* baddeleyite-type hafnium(IV) oxide, Si_Hf-F_O, charge +1, at a 3-fold site of O, C1 symmetry, atom: the defect's Si, with 5 O as neighbours: DFT (r2SCAN) ωE (stiffest axis, all other atoms clamped) 544 cm⁻¹, ν̃_E (intermediate-stiffness axis, all other atoms fixed) 484 cm⁻¹, Einstein wavenumber along the softest principal axis (all other atoms fixed) 476 cm⁻¹
* gas-phase reaction HfCp2Cl2 + cyclo[NHSiH2NHSiH2] → Hf(cyclo[NSiH2NHSiH2])CpCl2 + CpH, second reactant: a molecular model of a silazane ring of two Si; surface modeled: silicon nitride: transition-state theory with Eckart tunneling on PW6B95-D3(BJ)//ωB97X-D3(BJ) (remark: not checked against measurements; a structure keeps a stray imaginary mode) log10 of the high-pressure-limit rate constant (cm³ molecule⁻¹ s⁻¹) at 100 °C -32.0, log10 of the high-pressure-limit rate constant (cm³ molecule⁻¹ s⁻¹) at 200 °C -28.6, log10 of the high-pressure-limit rate constant (cm³ molecule⁻¹ s⁻¹) at 300 °C -26.3, log10 of the high-pressure-limit rate constant (cm³ molecule⁻¹ s⁻¹) at 400 °C -24.7
* the gas-phase oxidative addition MoCp(CO)(NO) + CH3OH → MoH(CH3O)Cp(CO)(NO): PBE0-D3(BJ)//ωB97X-D3(BJ) (ωB97X-V for some structures) (remark: the same calculation in ωB97M-V missed its lab check on transition metals' reaction enthalpies) enthalpy of reaction at 298 K -81.8 kJ/mol
* rock salt-type GaN:Zn,Ti (12.5% Zn, 12.5% Ti, relative to all cations), stress-free, one quasi-random Ga36Zn6Ti6N48 cell: r2SCAN+rVV10 (remark: this method missed its lab check) E − Ewz 633.8 meV per formula unit
* the reaction CH2C* → CHC* + H* on Mo/N-terminated β-Mo2N(001): r2SCAN+rVV10//rev-vdW-DF2 (remark: not checked against measurements) energy change of the surface reaction, each species adsorbed on its own 0.47 eV
* gas-phase ion-pair formation e⁻ + AuMe(PF3) → AuMe⁺ + PF3⁻ + e⁻: r2SCAN-D4//ωB97X-D3(BJ) (remark: not checked against measurements) Eth (thermochemical, 0 K) 11.24 eV
* the gas-phase reaction HfF4(NMe3) → HfF4 + NMe3: a collision-limit estimate on ωB97M-V//PBE0-D3(BJ) (remark: not checked against measurements) upper limit of log10 k∞ (k∞ in s⁻¹) at 200 °C 5.3, upper limit of log10 k∞ (k∞ in s⁻¹) at 300 °C 7.6, upper limit of log10 k∞ (k∞ in s⁻¹) at 400 °C 9.1
* a-SiCN:H with 39 at.% H (modeled as Si₃₆N₂₂C₂₈H₅₄), reaction Si-C + CH3OH → Si-OCH3 + H-C of one molecule with one Si-C bond, at one 1.96 Å bond picked for a low transition state, with the attacked Si bonded to 1 N and 3 C, and the leaving C to 1 H and 3 Si at angles of 102°, 111° and 121° to the bond: PBE0-D3(BJ) on r2SCAN+rVV10 geometries (remark: not checked against measurements; the glass is a bond-switching model) pre-reactive complex energy relative to the separated reactants (free molecule and empty glass) -0.26 eV